1. ordered Hf0.5Ti0.5NbO4 [P2/m]: DFT-HSE06 magnetic moment per atom 0.17 μ_B/atom
2. CaOF [C2/m]: DFT-PBEsol effective mass of electrons 1.30 mₑ